Simulation summary

Formula	System	lab value	Functional	Lattice constant a [Å]	Density [g/cm³]	Mean distance to the nearest neighbour [Å]	Shortest distance from Ar to its first shell of neighbours [Å]	Longest distance from Ar to its first shell of neighbours [Å]	Strain normal to the (111) plane [%]
fcc Ar	biaxial ε_∥ = +1.6%, (111) plane	unstrained Ar (fcc, Fm-3m): a = 5.31 Å (lower-temperature entry of two), density 1.771 g/cm³ (0 K)	HSE06+D3	5.589	1.520	3.924	3.924	3.981	-0.588